First-principles data

(100) cleavage through a layer of substitutional Ti on Mo sites in cubic Mo (molybdenum) (space group Im3̄m, No. 229) (titanium sheet concentration 2.52/nm², equivalent to 1 in every 4 primitive planar cells, neutral supercell, split at an interlayer distance of 1.58 Å and then relaxed, Ti on the exposed face) was studied in DFT-r2SCAN (remark: r2SCAN probably overstates the clean faces' magnetism), where its electron work function (of the face with Ti) equals 3.77 eV. Within DFT-PBEsol, a (223) slab of cubic Co (cobalt) (space group Fm3̄m, No. 225) (unreconstructed (111) vicinal) (remark: not checked against measurements) is found to have an electron work function of 4.85 eV. Experiment gives Co (fcc, Fm-3m) a work function of 5 eV. Al(111) with 25% of its top-layer atoms replaced by Zr was studied in DFT-PBEsol (remark: the added element's arrangement is assumed), where its electron work function equals 4.19 eV. A (153) slab of cubic TiN (titanium mononitride) (space group Fm3̄m, No. 225) (stepped surface vicinal to Ti-ended (111), unreconstructed, PBEsol ground-state edge termination at mid-range μ, 3-fold coordinated Ti as least-coordinated atom, 1 more N atom per period than bulk and terraces) was studied in RPBE on rescaled PBEsol geometries (remark: not checked against measurements), where its electron work function equals 3.10 eV. Experiment gives TiN (Fm-3m) a work function of 4.6 eV.